Computed values

Calculations on a C atom (in C4H10Ga; bonded to 3 H and C; 1.4 Å above the adsorbate-free surface's top heavy atom) of the adsorbed product of the step O-H* + GaEt3 → O-GaEt2* + C2H6 on surface-hydroxylated m-HfO₂(1̄11) (2.3 OH_t and 2.3 OH_br per nm²) (surface coverage 0.76 nm⁻²) with HSE06 ΔSCF on r2SCAN+rVV10 geometries (remark: its lab check passed, but had no case like this; the product may have lower forms) yield a C 1s binding energy (referenced to the vacuum level of the adsorbate-free surface, calibrated to one measured line) of 289.79 eV.